{"compound": "β-Ga2O3", "space_group": "C2/m", "system": "In on Ga's site next to interstitial O, in its lowest form at each charge", "method": "HSE06", "remark": "the pair may not be bound; the supercell may bias an open shell's anisotropy; not checked against measurements", "minimum eigenvalue of the elastic dipole tensor P(q = +1), electron chemical potential at the VBM (positive for a defect that expands the host) [eV]": 16.1, "intermediate principal component of the defect elastic dipole in charge state +1, Fermi energy at the valence-band maximum, positive for a defect that expands the host [eV]": 20.3, "P1 in the +1 charge state for EF = Ev (elastic dipole principal values ordered P1 ≥ P2 ≥ P3, positive for dilatation of the crystal) [eV]": 21.0}